DFT results

chalcostibite CuSbS2 in Pnma, +3% uniaxial strain along [100] by r2SCAN+rVV10 → elastic strain energy 5.758 meV/atom, σ_uniaxial (tensile > 0) 2.962 GPa
Ca3AlN3 in P4/mmm, +2% uniaxial strain along [001] by PET-OMAD-S (machine-learned potential) → elastic strain energy 3.277 meV/atom, σ_uniaxial (tensile > 0) 3.237 GPa
KGdTe2 in R-3m, +0.8% uniaxial strain along [0001] by PET-OMat-S (machine-learned potential) → elastic strain energy 0.215 meV/atom, σ_uniaxial (tensile > 0) 0.236 GPa
Ba3Ti2O7 in Fmm2, -2.25% uniaxial strain along [010] by rigid-ion Morse (force field) (remark: doubtful) → elastic strain energy 3.172 meV/atom, σ_uniaxial (tensile > 0) -3.242 GPa